With r2SCAN+rVV10, we obtain for super-Cmcm indium antimonide a states at Fermi level with spin-orbit coupling of 0.33 per eV per atom.
With r2SCAN, we obtain for orthorhombic K3ErSi3O8(OH)2 in Pnma, no. 62 (remark: 4f levels left out) a gap slope with pressure of 118 meV/GPa, a calculated gap slope with log volume of -6.20 eV, a calculated least direct gap slope with log volume of -6.20 eV and a hydrostatic bulk modulus of 52.7 GPa.